{"compound": "Bi at the Mo(110)/TiN(111) coincidence interface with N-terminated TiN", "system": "lowest-energy site, one solute atom per 0.98 nm², 14:13 surface unit cell match, twist angle 0.8°, TiN strain 0.2% and -2.7%", "method": "DFT-r2SCAN", "remark": "an idealized interface, with no sites tried inside the TiN", "distance between the bismuth solute and its closest molybdenum neighbor [Å]": 2.75, "distance between the bismuth solute and its closest nitrogen neighbor [Å]": 3.75, "Bader charge of solute Bi [e]": -0.40, "Bi solute Voronoi volume [Å^3]": 17.7}